Calculated properties

non-crystalline SiO2 with 4.1 surface OH groups per square nanometer, reaction O-H* + CoCp2 → O-Co(C5H5)* + CpH (CoCp2 = bis(cyclopentadienyl)cobalt) at a full inhibitor layer of bis(dimethylamino)dimethylsilane (bound by SiMe2(NMe2)2 + H* → SiC4H12N* + C2H7N; 2.1 per nm²), surface cell area 1.45 nm²
functional: r2SCAN+rVV10
remark: one patch of a glass that a learned potential made; the slab has a lower form
Bader charge on the reacting O atom in the transition state: -1.44 e
Bader charge on the reacting H atom in the transition state: 0.46 e
Bader charge on the reacting Co atom in the transition state: 0.90 e
Bader charge on the reacting C atom in the transition state: -0.20 e